Simulation summary

Crystal & Symmetry & Functional & Distance to the next valence band of its spin [eV] \\
\hline
monoclinic Gd$_2$PbF$_8$ & C2/m & r²SCAN & 0.02 \\
monoclinic Fe$_2$Ba$_2$As$_2$N & C2/m & r²SCAN & 0.00 \\
orthorhombic Mo$_3$FeLiRb$_2$O$_{12}$ & Pnma & r2SCAN+U & 0.00 \\
rhombohedral Fe$_3$Cm(BO$_3$)$_4$ & R32 & r2SCAN+U & 0.15 \\
hexagonal Nb$_2$Rb$_3$Br$_9$ & P6$_3$/mmc & r2SCAN+rVV10 & 0.00 \\
orthorhombic Ag$_2$K$_3$O$_4$ & Cmcm & r²SCAN & 0.00 \\
monoclinic Ni$_2$Li$_4$OF$_7$ & Cm & r2SCAN+U & 0.22 \\
tetragonal AmRb$_2$O$_4$ & I4/mmm & r²SCAN & 0.14 \\